First-principles data

GeS2 (germanium disulfide) in Ibam, (130) slab by r2SCAN+rVV10 -> surface energy 0.13 J/m²
Ca5B3O9F in Cm by r²SCAN -> bulk modulus 96 GPa
TiTaRu2 in Fm-3m, (211) surface by r²SCAN -> surface energy 2.59 J/m²
AlTi2 in P63/mmc by r²SCAN -> net magnetic moment 0.00 μB per atom
Ga2Mo in Fddd by r2SCAN+rVV10 -> density 8.67 g/cm³, energy above competing phases 83 meV/atom, cohesive energy 4.13 eV/atom, states at Fermi level 0.41 per eV per atom
Ga4Co2Mn(11-20) surface in R-3m by r²SCAN -> surface energy 1.48 J/m²
L12 Pt3Ti in Pm-3m by r²SCAN -> density 17.33 g/cm³, energy above competing phases 5 meV/atom, states at Fermi level 0.24 per eV per atom
CuSiO3 (copper metasilicate) in Pmma, double counting: following, bands: pbesol, kelvin: 600 by PBEsol+DMFT at 600 K -> magnetic ions' share of the states at the poorer edge of the gap by DMFT, taken as 0 if there is no gap or a wide band sets it 43 %